DFT results

Crystal	Symmetry	System	Functional	As–C distance to the 4 nearest C neighbors [Å]	As–C bond-stretching stiffness for each of the 4 C atoms closest to As [eV/Å²]
3C-SiC	F-43m	point defect As_Si, q = +1	DFT (PBEsol)	1.93	10.7